Simulation summary

At the HSE06 level, a Cu–vacancy defect pair (CuZn–VZn) in wurtzite ZnO (net spin 3 μB at charge 0 and 2 μB at charge -1) (remark: a lower electronic state was found; such energies were too low in their lab check) shows a vertical optical emission energy, conduction band to defect, charge 0 before capture of 0.91 eV, a vertical defect-to-conduction-band transition energy, initial charge -1 of 2.34 eV, a vertical PL energy, valence band hole captured by the defect at q = -1 of 0.20 eV and a vertical absorption energy for exciting a valence band electron to the defect at charge 0 of 1.64 eV. At the HSE06 level, substitutional Co (CoC) in cubic diamond (C) (net spin 2 μB at charge -1 and 3 μB at charge -2) (remark: such energies were too low in their lab check) shows a vertical optical emission energy, conduction band to defect, charge -1 before capture of 0.55 eV, a vertical defect-to-conduction-band transition energy, initial charge -2 of 1.01 eV, a vertical PL energy, valence band hole captured by the defect at q = -2 of 4.29 eV and a vertical absorption energy for exciting a valence band electron to the defect at charge -1 of 4.74 eV. According to DD-r2SCAN, Ru on In's site in bixbyite In2O3 (Ia-3) (on the In site with 6 O neighbours at a mean 2.18 Å, net spin 3 μB at charge +2 and 2 μB at charge +1) (remark: the host also self-traps holes; such values missed their lab check) has a vertical PL energy, valence band hole captured by the defect at q = +1 of 1.03 eV and a vertical absorption energy for exciting a valence band electron to the defect at charge +2 of 2.55 eV. According to DD-r2SCAN, a vacancy of B in h-BN (P63/mmc) (net spin 1 μB at charge 0 and 2 μB at charge -1) (remark: may be a broken-symmetry spin state; such values missed their lab check) has a vertical optical emission energy, conduction band to defect, charge 0 before capture of 3.78 eV, a vertical defect-to-conduction-band transition energy, initial charge -1 of 4.75 eV, a vertical PL energy, valence band hole captured by the defect at q = -1 of 1.98 eV and a vertical absorption energy for exciting a valence band electron to the defect at charge 0 of 2.95 eV. According to DD-r2SCAN, Si on Al's site in α-Al2O3 (R-3c) (net spin 1 μB at charge 0 and 0 μB at charge -1, in a metastable form at charge 0) (remark: it has rearranged away from the named sites; one charge is never the lowest (negative U); such values missed their lab check) has a vertical optical emission energy, conduction band to defect, charge 0 before capture of 0.96 eV, a vertical defect-to-conduction-band transition energy, initial charge -1 of 5.25 eV, a vertical PL energy, valence band hole captured by the defect at q = -1 of 4.90 eV and a vertical absorption energy for exciting a valence band electron to the defect at charge 0 of 9.19 eV. At the HISS level, In on Hf's site in HfO2 (Pca21) (net spin 2 μB at charge +1 and 1 μB at charge 0) (remark: the same atoms are lower as another defect; such values missed their lab check) shows a vertical optical emission energy, conduction band to defect, charge +1 before capture of 4.51 eV and a vertical absorption energy for exciting a valence band electron to the defect at charge +1 of 2.46 eV. According to r2SCAN, a C dopant on an O site (CO) in monoclinic ZrO2 (P21/c) (on the O site with 3 Zr neighbours at a mean 2.09 Å, net spin 0 μB at charge +4 and 1 μB at charge +3) (remark: it has rearranged away from the named sites; the host also self-traps holes; such energies were too low in their lab check) has a vertical PL energy, valence band hole captured by the defect at q = +3 of 0.62 eV and a vertical absorption energy for exciting a valence band electron to the defect at charge +4 of 2.89 eV. According to HSE06, a Mg–Si defect pair (MgSi–SiC) in 4H-SiC (on the quasi-cubic site of C and the quasi-cubic site of Si, net spin 2 μB at charge +2 and 1 μB at charge +1, in a metastable form at charge +1) (remark: one charge is never the lowest (negative U); it has rearranged away from the named sites; such energies were too low in their lab check) has a vertical optical emission energy, conduction band to defect, charge +2 before capture of 0.80 eV, a vertical defect-to-conduction-band transition energy, initial charge +1 of 1.51 eV, a vertical PL energy, valence band hole captured by the defect at q = +1 of 1.63 eV and a vertical absorption energy for exciting a valence band electron to the defect at charge +2 of 2.34 eV. At the DD-r2SCAN level, a Mn dopant on a Ti site (MnTi) in anatase (TiO2) (net spin 3 μB at charge 0 and 4 μB at charge -1) (remark: the host also self-traps holes; such values missed their lab check) shows a vertical PL energy, valence band hole captured by the defect at q = -1 of 1.39 eV and a vertical absorption energy for exciting a valence band electron to the defect at charge 0 of 3.59 eV. At the HSE06 level, a Ta interstitial defect (Ta(i)) in wurtzite GaN (P63mc) (net spin 1 μB at charge +2 and 0 μB at charge +1, in a metastable form at charge +2) (remark: the same atoms are lower as another defect; such energies were too low in their lab check) shows a vertical optical emission energy, conduction band to defect, charge +2 before capture of 0.47 eV, a vertical defect-to-conduction-band transition energy, initial charge +1 of 2.02 eV, a vertical PL energy, valence band hole captured by the defect at q = +1 of 1.19 eV and a vertical absorption energy for exciting a valence band electron to the defect at charge +2 of 2.75 eV. According to HISS, a Ge–H defect pair (Ge(Si)–H(i)) in β-Si3N4 (net spin 1 μB at charge 0 and 0 μB at charge -1) (remark: it has rearranged away from the named sites; one charge is never the lowest (negative U); such values missed their lab check) has a vertical optical emission energy, conduction band to defect, charge 0 before capture of 2.41 eV, a vertical defect-to-conduction-band transition energy, initial charge -1 of 4.83 eV, a vertical PL energy, valence band hole captured by the defect at q = -1 of 1.80 eV and a vertical absorption energy for exciting a valence band electron to the defect at charge 0 of 4.21 eV. At the HISS level, a vacancy–H defect pair (Va(In)–H(i)) in indium gallium zinc oxide (InGaZnO4) (P2/m) (with its cations ordered, on the In site with 6 O neighbours at a mean 2.19 Å, net spin 1 μB at charge +1 and 0 μB at charge 0) (remark: one charge is never the lowest (negative U); such values missed their lab check) shows a vertical optical emission energy, conduction band to defect, charge +1 before capture of 0.36 eV, a vertical defect-to-conduction-band transition energy, initial charge 0 of 3.68 eV, a vertical PL energy, valence band hole captured by the defect at q = 0 of 0.37 eV and a vertical absorption energy for exciting a valence band electron to the defect at charge +1 of 3.68 eV. According to DD-r2SCAN, a vacant Sn site (VSn) in cassiterite (SnO2) (net spin 1 μB at charge -1 and 2 μB at charge -2, in a metastable form at charge -1) (remark: may be a broken-symmetry spin state; one charge is never the lowest (negative U); such values missed their lab check) has a vertical optical emission energy, conduction band to defect, charge -1 before capture of 0.30 eV, a vertical defect-to-conduction-band transition energy, initial charge -2 of 2.80 eV, a vertical PL energy, valence band hole captured by the defect at q = -2 of 1.19 eV and a vertical absorption energy for exciting a valence band electron to the defect at charge -1 of 3.68 eV. At the DD-r2SCAN level, Al on Ga's site next to a vacancy of O in β-Ga2O3 (C2/m) (on the Ga site with 6 O neighbours at a mean 2.00 Å and the O site with 4 Ga neighbours at a mean 2.01 Å, net spin 0 μB at charge +2 and 1 μB at charge +1, in a metastable form at charge +1) (remark: one charge is never the lowest (negative U); it has rearranged away from the named sites; the pair isn't bound at some charges; the host also self-traps holes; such values missed their lab check) shows a vertical PL energy, valence band hole captured by the defect at q = +1 of 3.45 eV. At the r2SCAN level, a Ca–vacancy defect pair (CaAl–VN) in wurtzite AlN (net spin 0 μB at charge 0 and 1 μB at charge -1) (remark: such energies were too low in their lab check) shows a vertical optical emission energy, conduction band to defect, charge 0 before capture of 0.13 eV, a vertical defect-to-conduction-band transition energy, initial charge -1 of 1.71 eV, a vertical PL energy, valence band hole captured by the defect at q = -1 of 3.19 eV and a vertical absorption energy for exciting a valence band electron to the defect at charge 0 of 4.78 eV. At the HSE06 level, a C dopant on a S site (CS) in 2H-MoS2 (net spin 0 μB at charge 0 and 1 μB at charge -1) (remark: such energies were too low in their lab check) shows a vertical optical emission energy, conduction band to defect, charge 0 before capture of 0.53 eV, a vertical defect-to-conduction-band transition energy, initial charge -1 of 0.87 eV, a vertical PL energy, valence band hole captured by the defect at q = -1 of 0.47 eV and a vertical absorption energy for exciting a valence band electron to the defect at charge 0 of 0.81 eV. At the r2SCAN level, a vacant Be site (VBe) in α-BeO (net spin 3 μB at charge +1 and 2 μB at charge 0) (remark: such energies were too low in their lab check) shows a vertical optical emission energy, conduction band to defect, charge +1 before capture of 7.43 eV and a vertical absorption energy for exciting a valence band electron to the defect at charge +1 of 1.13 eV. According to HISS, Ti on Hf's site in HfZrO4 (Pc) (net spin 2 μB at charge +2 and 1 μB at charge +1) (remark: the same atoms are lower as another defect; such values missed their lab check) has a vertical optical emission energy, conduction band to defect, charge +2 before capture of 4.09 eV. According to HSE06, C on Si's site next to interstitial H in α-quartz SiO2 (P3221) (net spin 0 μB at charge +1 and 1 μB at charge 0, in a metastable form at charge 0) (remark: one charge is never the lowest (negative U); such energies were too low in their lab check) has a vertical optical emission energy, conduction band to defect, charge +1 before capture of 0.63 eV, a vertical defect-to-conduction-band transition energy, initial charge 0 of 5.41 eV, a vertical PL energy, valence band hole captured by the defect at q = 0 of 2.41 eV and a vertical absorption energy for exciting a valence band electron to the defect at charge +1 of 7.19 eV. At the r2SCAN level, a Sn–Te defect pair (SnSi–TeSi) in Si-I (net spin 1 μB at charge +1 and 0 μB at charge 0) (remark: depends on the cell's size; such energies were too low in their lab check) shows a vertical optical emission energy, conduction band to defect, charge +1 before capture of 0.08 eV, a vertical defect-to-conduction-band transition energy, initial charge 0 of 0.10 eV, a vertical PL energy, valence band hole captured by the defect at q = 0 of 0.68 eV and a vertical absorption energy for exciting a valence band electron to the defect at charge +1 of 0.70 eV. According to HISS, a vanadium dopant on a Si site in sinoite (Si2N2O) (net spin 0 μB at charge +1 and 1 μB at charge 0) (remark: such values missed their lab check) has a vertical optical emission energy, conduction band to defect, charge +1 before capture of 4.78 eV, a vertical defect-to-conduction-band transition energy, initial charge 0 of 6.74 eV, a vertical PL energy, valence band hole captured by the defect at q = 0 of 0.69 eV and a vertical absorption energy for exciting a valence band electron to the defect at charge +1 of 2.65 eV. According to HSE06, a vacant Se site (VSe) in 2H-WSe2 (P63/mmc) (net spin 0 μB at charge 0 and 1 μB at charge -1) (remark: such energies were too low in their lab check) has a vertical optical emission energy, conduction band to defect, charge 0 before capture of 0.19 eV, a vertical defect-to-conduction-band transition energy, initial charge -1 of 0.42 eV, a vertical PL energy, valence band hole captured by the defect at q = -1 of 1.02 eV and a vertical absorption energy for exciting a valence band electron to the defect at charge 0 of 1.25 eV. According to HSE06, Au on Mg's site in MgO (Fm-3m) (net spin 1 μB at charge 0 and 0 μB at charge -1) (remark: such energies were too low in their lab check) has a vertical optical emission energy, conduction band to defect, charge 0 before capture of 1.69 eV, a vertical defect-to-conduction-band transition energy, initial charge -1 of 4.44 eV, a vertical PL energy, valence band hole captured by the defect at q = -1 of 2.10 eV and a vertical absorption energy for exciting a valence band electron to the defect at charge 0 of 4.84 eV.